Computed values

Pd (palladium) [Fm-3m], He interstitial defect, helium pressure of 1 bar, provided no compound is formed by r²SCAN (remark: not checked against measurements; run without spin, though r2SCAN would give the crystal moments) => log10 of the helium solubility (atoms per host atom) at 100 °C -55.9, log10 of the helium solubility (atoms per host atom) at 400 °C -33.1, log10 of the helium solubility (atoms per host atom) at 800 °C -22.5
W (tungsten) [Pm-3n], He–vacancy complex, the lowest of the inequivalent W sites, vacancies in equilibrium, under 1 bar of He, if no compound forms by r²SCAN+rVV10 on rescaled r²SCAN geometries (remark: not checked against measurements) => log10 of the helium solubility (atoms per host atom) at 100 °C -83.1, log10 of the helium solubility (atoms per host atom) at 400 °C -48.8, log10 of the helium solubility (atoms per host atom) at 800 °C -32.9